Simulation summary

crystal; system; method; formation enthalpy [eV]
delta′-niobium mononitride; neutral nitrogen self-interstitial (N(i)), 36-atom host supercell, Nb-rich regime; PBEsol; 6.75